Simulation summary

Within PBEsol on HSE06 bands with spin–orbit coupling, TiAuIn [F-43m, No. 216] (remark: doubtful) is found to have a hole mobility at 300 K (mean over directions) of 51.51 cm²/(V s). MoSTe [R3m, No. 160] (+2% (0001) biaxial strain) was studied in PBEsol on HSE06 bands with spin–orbit coupling, where its hole mobility at 300 K (mean over directions) equals 148.1 cm²/(V s) and its hole mobility at 300 K (in the strained plane, on average) equals 200.1 cm²/(V s).